First-principles data

| Crystal | Symmetry | Case | Functional | Remark | Result |
|---|---|---|---|---|---|
| hexagonal ZnHf2N | P6_3/mmc, #194 | - | r2SCAN meta-GGA | - | V/N 16 Å^3/atom |
| GeSi2O6 | C2/c | - | r²SCAN, of the electrons alone, at long wavelengths | - | Δn 0.048; refractive index (RI) 1.538 |
| Ba2PdSn6 | Amm2 | (104) surface | r2SCAN meta-GGA | - | surface energy 0.6 J/m^2 |
| BaFe2O4 | Cmc21 | - | r²SCAN+U with independent particles and r²SCAN+U's gap | - | Abbe number 12.2; spread in the absorption edge across light polarizations 0.01 eV; ion-clamped dielectric constant within the independent-particle approximation (IPA) 4.22; abs. coeff. (589 nm) 0.00 per μm; maximum theoretical power conversion efficiency (PCE) of a solar absorber layer 30 nm thick 0.49 % |
| rhombohedral CdBa2TeO6 | R-3, #148 | - | r²SCANh | - | ε∞ 3.90; min. optical phonon freq. (Γ point) 25 cm-1; maximum phonon frequency ω_max at Γ (with NAC) 751 cm-1 |
| triclinic V2Ag3O8 | P-1, #2 | - | r²SCAN+U | - | maximum on-site magnetic moment 0.40 μB; μ_0M_s 0.00 T; energetic preference for ferromagnetism over the lowest-lying alternative ordering -24 meV per magnetic atom |
| hexagonal Al3ZnPa2 | P6_3/mmc, #194 | - | r2SCAN meta-GGA | - | V/N 19 Å^3/atom |
| Si2Se | Cmce | - | r2SCAN meta-GGA | - | theoretical electronic band gap 0.0 eV |
| tungstenite (WS2) | P6_3/mmc, #194 | carriers: both | a model fitted to full electron-phonon transport (PBEsol, on bands fitted to HSE06's, with spin-orbit coupling) | - | optimized power factor S²σ for electron doping (directional mean, model calibrated on full matrix elements) 39 μW/(cm K²) |
| cubic Rh3ThC | Pm-3m, #221 | - | r2SCAN meta-GGA | - | formation energy -0.4 eV/atom |
| MgNi2F6 | P-31m | - | r²SCAN+U | without scattering by spins | κph,a (300 K, r2SCAN+U BTE) 11.91 W/m-K; κ_lat,b (300 K, BTE, r²SCAN+U) 11.91 W/m-K; phonon thermal conductivity in the c direction at 300 K from the BTE with r2SCAN+U force constants 9.61 W/m-K; lattice thermal conductivity along the most conductive direction at 300 K (BTE, r2SCAN+U) 11.91 W/m-K; orientation-averaged κph at 300 K with all elements monoisotopic (Boltzmann transport, r2SCAN with a Hubbard U correction) 11.31 W/m-K |
| Hf2Pt3 | Cmcm | - | r²SCAN+rVV10 | - | spectral width of the hyperbolic region 0.00 eV; chroma in the L*a*b* color space 4; L* colour parameter 67; a* -2; CIE b* -3; lowest of the three principal plasma energies 3.91 eV |
| monoclinic GaBeCuSe3 | Cm, #8 | - | r2SCAN meta-GGA | - | total magnetic moment per atom 0.0 Bohr magnetons per atom |
| Ir3B2 | Fdd2 | - | r2SCAN meta-GGA | - | V/N 12 Å^3/atom |
| monoclinic Mo4Nb | C2/m, #12 | (20-1) surface plane | r2SCAN meta-GGA | - | E_vac − EF 4.1 eV |
| tetragonal CuNiYSi2 | I-4m2, #119 | - | r2SCAN meta-GGA | - | D_calc 5.85 g/cc; energy above the convex hull of competing phases 5 meV per atom; density of states at the Fermi energy 0.36 per eV per atom |